Calculations on Pt₂Zr₂S₂Te₅Se (Cm, no. 8) with rVV10 yield a formation enthalpy of -0.7 eV per atom. With PET-MAD-S 1.6 (machine-learned potential), we obtain for Sn₂GaAg (P4/mmm, no. 123) a formation enthalpy of 0.2 eV per atom. With r²SCAN+D3(BJ)-ATM, we obtain for LuYSbTe (C2/m, no. 12) a formation enthalpy of -1.4 eV per atom. With rev-vdW-DF2, we obtain for Sr₂SbSnBi (P2₁/m, no. 11) (remark: doubtful: it includes the strain energy of another functional's geometry) a formation enthalpy of -0.6 eV per atom. With MS1, we obtain for Sc2Ag4Cu2B (I4/mmm) (remark: doubtful: it includes the strain energy of another functional's geometry) a formation enthalpy of 0.0 eV per atom. With r²SCAN, we obtain for La₆As₂SbP₃ (C2/m, no. 12) a formation enthalpy of -1.8 eV per atom. Calculations on Zn₂OsY₃ (P4/mmm, no. 123) with optB88-vdW yield a formation enthalpy of -0.4 eV per atom. With r²SCAN, we obtain for MgZn4Te5 (I-4m2) a formation enthalpy of -0.7 eV per atom.